Relaxed structures from a DFT study of the reaction MoO2Cl2* → MoOCl2* + O* on Si-terminated tetragonal MoSi2(112) precovered with 6.5 CH3 per nm²

They can include metastable forms and reference structures, such as a clean host or a free molecule. Learned potentials proposed many of the starting structures, and made any amorphous part.

A slab (C8H24Mo24Si60), relaxed in rev-vdW-DF2 with the first 48 atoms held:
116
Lattice="12.8556 0 0 -3.222 9.6417 0 0 0 25" pbc="T T F"
Si 3.178 3.18 6
Si 9.606 3.18 6
Si -0.039 6.394 6
Si 6.389 6.394 6
Si 3.172 9.608 6
Si 9.6 9.608 6
Si 5.609 2.397 6.673
Si 12.036 2.397 6.673
Si 2.392 5.611 6.673
Si 8.82 5.611 6.673
Si -0.825 8.825 6.673
Si 5.603 8.825 6.673
Mo 1.581 1.583 7.321
Mo 8.009 1.583 7.321
Mo 4.793 4.797 7.321
Mo 11.22 4.797 7.321
Mo 1.576 8.011 7.321
Mo 8.004 8.011 7.321
Si 3.982 0.769 7.968
Si 10.41 0.769 7.968
Si 0.765 3.983 7.968
Si 7.193 3.983 7.968
Si 3.977 7.197 7.968
Si 10.404 7.197 7.968
Si 3.196 3.199 8.641
Si 9.624 3.199 8.641
Si -0.02 6.413 8.641
Si 6.407 6.413 8.641
Si 3.191 9.627 8.641
Si 9.619 9.627 8.641
Mo 5.597 2.385 9.289
Mo 12.024 2.385 9.289
Mo 2.38 5.599 9.289
Mo 8.808 5.599 9.289
Mo -0.836 8.813 9.289
Mo 5.591 8.813 9.289
Si 1.57 1.571 9.937
Si 7.997 1.571 9.937
Si 4.781 4.785 9.937
Si 11.209 4.785 9.937
Si 1.564 7.999 9.937
Si 7.992 7.999 9.937
Si 4 0.787 10.609
Si 10.428 0.787 10.609
Si 0.784 4.001 10.609
Si 7.212 4.001 10.609
Si 3.995 7.215 10.609
Si 10.423 7.215 10.609
Mo 3.193 3.201 11.234
Mo 3.181 9.63 11.239
Mo 9.603 9.621 11.214
Mo 9.624 3.2 11.262
Mo -0.026 6.406 11.255
Mo 6.422 6.404 11.301
Si 5.672 2.347 11.828
Si 12.047 2.362 11.928
Si 2.392 5.585 11.895
Si -0.866 8.857 11.895
Si 5.605 8.857 11.88
Si 8.812 5.617 11.988
Si 1.614 1.611 12.604
Si -1.557 4.753 12.567
Si 4.743 4.911 12.625
Si 1.539 8.009 12.735
Si 8.072 8.087 12.742
Si 7.976 1.567 12.776
Mo 3.969 0.782 13.138
Mo 10.415 0.822 13.143
Mo -2.371 7.23 13.125
Mo 3.96 7.259 13.089
Mo 0.829 3.987 13.155
Mo 7.196 3.979 13.162
Si 9.583 3.151 13.84
Si -0.051 6.363 13.825
Si 6.236 6.592 13.824
Si 3.066 9.62 13.85
Si 5.068 2.905 14.052
Si -0.553 2.145 14.5
Si 2.721 2.836 14.499
Si 2.322 5.821 14.491
Si -0.797 8.868 14.498
Si 5.4 9.063 14.51
Si 9.428 9.31 14.458
Si 10.088 5.365 14.68
H 7.279 4.46 15.188
C 6.895 5.534 15.273
H 7.702 6.071 15.791
H 6.03 5.441 15.953
H 8.422 7.858 16.237
C 8.885 8.855 16.248
C -0.752 2.468 16.388
C 2.636 2.464 16.372
C 2.386 5.939 16.396
C -0.471 8.595 16.37
C 5.311 9.082 16.421
H 0.619 8.581 16.518
H 1.868 1.706 16.571
H -0.37 3.468 16.631
C 10.237 5.294 16.581
H 3.604 2.07 16.718
H 11.048 2.397 16.689
H 2.356 7.008 16.66
H -0.896 7.642 16.716
H 8.153 9.564 16.651
H 8.647 0.473 16.788
H 3.337 5.53 16.772
H 4.345 8.684 16.765
H -1.558 5.243 16.869
H 1.551 5.426 16.895
H 6.117 8.475 16.859
H 9.747 8.818 16.932
H -0.181 1.74 16.98
H 2.381 3.358 16.956
H 9.719 4.427 17.016
H 9.821 6.218 17.008
H -0.876 9.407 16.99
